{"compound": "15R-ZnS", "method": "PBE", "unit-cell edge length a [Å]": 3.849, "lattice constant c [Å]": 47.22, "calculated density [g cm⁻³]": 4.007, "average nearest-neighbour interatomic distance [Å]": 2.357, "minimum distance from Zn to its nearest neighbors [Å]": 2.357, "first-shell Zn bond distance (max.) [Å]": 2.363, "expt.": "a = 3.82, c = 46.8 Å (15R, hexagonal axes); ZnS (phase not stated): density = 4.09 g/cm³ (300 K)"}
{"compound": "hexagonal AlNb2 intermetallic", "space_group": "No. 194", "method": "PW91", "electronic DOS in a window of about ±0.2 eV centered on the Fermi energy [states/eV per atom]": 0.766}
{"compound": "Al4TeSe2S", "system": "sheet, +6% biaxial strain in its plane", "method": "HSE06@PBE", "calculated minimum direct energy gap [eV]": 2.276}
{"compound": "rutile SnO2", "space_group": "P42/mnm", "method": "PBE", "lowest optical-branch frequency at the BZ center (negative for an imaginary mode) [cm^-1]": 80.22}